{"compound": "CaGaSi3", "space_group": "Fmm2, #42", "method": "DFT (PBE)", "remark": "doubtful: the cell and its end members may not have kept one structure", "mixing enthalpy with respect to C2/m CaGa4 and C2/m CaSi4 [meV/atom]": 14.57}